Simulation summary

Calculations on a Ta_{Zr} center (site 2 of 4) in ordered ZrS1.75Se0.25 (P3m1, no. 156) (substitution level 1/12) with vdW-DF-cx (remark: doubtful) yield a computed widest band gap in the vicinity of the Fermi level of 0.452 eV.
With r2SCAN+SOC, we obtain for Cu substituting for Au in CaAuGa6 (P4/mmm) (1 in 4) a N(E) within ~0.4 eV of EF of 0.262 states/eV per atom.
Calculations on ordered Mg0.5Hg0.25Zn0.25Te (P3m1, no. 156) with r2SCAN yield a hole eff. mass (directional harmonic avg.) of 0.255 m₀.
With PBEsol, we obtain for Cr2InCl6 (P-31m) a volume of 25.4 Å³/atom.
With r2SCAN, we obtain for a Vac_{Ga}⁰ center in GaY3N (Pm-3m, no. 221) (40-atom supercell, referenced to the pure elements) a formation energy of 4.50 eV.
Calculations on the (001) face of GaY2Te (Cmcm, no. 63) (10.3 Å slab) with r2SCAN yield a specific surface energy of 1.08 J m-2.
With OFR2, we obtain for Zr6Bi2As (P31m) a N(E) within ~0.4 eV of EF of 0.831 states/eV per atom.
With HSE06, we obtain for Zr2Hf5N2 (C2/m, no. 12) a computed energy band gap of 0.00 eV.
Calculations on RhCoMg2Si (Pmc21, no. 26) with vdW-DF-cx yield a computed energy band gap of 0.00 eV.
With HSE03, we obtain for Zr4Mg3 (P63/m, no. 176) a N(E) within ~0.4 eV of EF of 0.724 states/eV per atom.
With HSE06, we obtain for the (010) face of η-Sn4Au (Ccce, no. 68) (11.8 Å slab) (remark: doubtful) a N(E) within ~0.2 eV of EF of 0.423 states/eV per atom.
Calculations on a Vac_{Ga}⁰ center in GaPOS3 (P1, no. 1) (36-atom supercell) with PBEsol yield a computed electronic gap between occupied and empty levels of 0.413 eV.
In experiments on undoped ZnCu2GeS4 (stannite, I-42m), the band gap is 2.25 eV (300 K, direct). With PBEsol, we obtain for a Co_{Cu} center in stannite ZnCu2GeS4 (I-42m, no. 121) (substitution level 1/10) a computed widest band gap in the vicinity of the Fermi level of 0.224 eV and a computed electronic gap between occupied and empty levels of 0.000 eV.
With r2SCAN, we obtain for a neutral Ga vacancy (site 3 of 6) in Ga6NP5 (P3m1) (48-atom cell) (remark: doubtful: the moment doesn't fit the electron count, so bands are partly filled on this k-mesh) a total spin magnetic moment of the cell of 1.207 Bohr magnetons and a maximum local spin moment of 0.404 Bohr magnetons.
Calculations on Ca8RhAg2 (C2/m) with r2SCAN yield a volume of 30.7 Å³/atom.
Calculations on Sc2ZrCo3 (P4/mmm) with PBEsol yield a single-crystal elastic constant C13 of 81.15 GPa, a single-crystal elastic constant C33 of 224.6 GPa, a single-crystal elastic constant C44 of 54.11 GPa, a maximum local spin moment of 0.493 Bohr magnetons, a ν_VRH of 0.303 and a longitudinal acoustic velocity (polycrystalline average) of 5.664 km s⁻¹.
With PBEsol, we obtain for a Nb_{V} center in Cr3Si-type PtV3 (substitution level 1/24) a N(E) within ~0.4 eV of EF of 1.226 states/eV per atom.
With rVV10, we obtain for WSTe (R3m) (remark: doubtful: the gap is so narrow that the bands may be inverted) a hole eff. mass (directional harmonic avg.) of 0.641 m₀.
Calculations on Ga2Al4AsP5 (P1, no. 1) with WC yield a median photon energy of the optical transitions of 4.431 eV and an enthalpy of mixing ΔH_mix from the R3 end members Ga6AsP5 and Al6AsP5 of 3.070 meV atom⁻¹.
With r2SCAN+SOC, we obtain for a Vac_{Pd}⁰ center (site 3 of 3) in Sn3Pd4ScBa2 (P-4m2, no. 115) (30-atom supercell, referenced to the pure elements) (remark: doubtful: it includes the strain energy of another functional's geometry) a formation energy of 1.86 eV.
With PBEsol, we obtain for V7Ti5 (P-3m1, no. 164) a wavenumber of the lowest-lying optical phonon at the Brillouin zone centre (negative if imaginary) of -39.68 cm^-1.
Calculations on a neutral H vacancy in SrH2S2 (P-3m1) (45-atom cell, from the pure elements) with r2SCAN+rVV10 yield a formation energy of 1.70 eV.
Calculations on a Vac_{O}⁰ center (next to 1 Bi, 1 In and 1 Ru) in BiIn2RuO8 (Cmmm, no. 65) (24-atom supercell) with r2SCAN yield an average nearest-neighbor outward relaxation at the defect site of 0.123 Å and a maximum atomic displacement in the host lattice of 0.406 Å.
Calculations on ZnRhMg (I4/mmm, no. 139) with HSE06 (remark: doubtful: it includes the strain energy of another functional's geometry) yield a formation energy of -0.45 eV per atom.